Simulation summary

crystal; case; method; remark; result
thermal ALD of TiSi2 on Si-terminated C54-TiSi2(111) from Ti(CH3)2Cp2, then Si2H6; doses: 10 Pa for 2 s then 100 Pa for 10 s, with 5 s purges; a mean-field microkinetic model on r2SCAN+rVV10//rev-vdW-DF2 (worse than guessing on published processes); "this model missed its lab check; the model has no sink for the precursor's carbon, so any that stays limits growth; saturation is unsure, as dense layers rebuild the surface; no growth of TiSi2, with solid SiC favoured; that may be false, as this functional puts deposition too far uphill"; "net Si growth per cycle (400 °C) 0.00 atoms/nm²; net Ti growth per cycle (400 °C) 0.00 atoms/nm²"
thermal ALD cycle TaBr5 → purge → SiHCl3 → purge → H2 → purge for TaSi2 on the Si-terminated (10-12) surface of TaSi2; doses: 10 Pa for 2 s then 100 Pa for 10 s then 100 Pa for 10 s, with 5 s purges; a mean-field microkinetic model on optB88-vdW//rev-vdW-DF2 (worse than guessing on published processes); "this model missed its lab check; some by-products' volatility is assumed; saturation is unsure, as dense layers rebuild the surface; no growth of TaSi2; that may be false, as this functional puts deposition too far uphill"; "net Si growth per cycle (100 °C) 0.00 atoms/nm²; net Ta growth per cycle (100 °C) 0.00 atoms/nm²; net Si growth per cycle (200 °C) 0.00 atoms/nm²; net Ta growth per cycle (200 °C) 0.00 atoms/nm²"
thermal ALD of WSi2 on Si-terminated tetragonal WSi2(112) from WBr5, then SiH3CH3; doses: 10 Pa for 2 s then 100 Pa for 10 s, with 5 s purges; a mean-field microkinetic model on r2SCAN+rVV10//rev-vdW-DF2 (worse than guessing on published processes); "this model missed its lab check; growth from the precursor alone may be false; some by-products' volatility is assumed; saturation is unsure, as dense layers rebuild the surface; self-limited growth, with solid C favoured; the amount may depend on the film's assumed reach"; "net Si growth per cycle (400 °C) 7.0 atoms/nm²; net W growth per cycle (400 °C) 3.5 atoms/nm²"